First-principles data

* tin lead silicide (Sn₂PbSi) (P3m1): HSE06 second-order elastic constant C33 101.0 GPa, second-order elastic constant C44 22.64 GPa, Poisson's ratio from the Hill-averaged bulk and shear moduli 0.260, longitudinal wave velocity of the polycrystalline aggregate 3.648 km/s, vt (polycrystal) 2.078 km/s, θD from elastic constants 215.9 K
* InScO3 (P63/mmc): LDA second-order elastic constant C33 273.7 GPa, second-order elastic constant C44 67.30 GPa, Poisson's ratio from the Hill-averaged bulk and shear moduli 0.340, longitudinal wave velocity of the polycrystalline aggregate 6.898 km/s, vt (polycrystal) 3.398 km/s, θD from elastic constants 491.8 K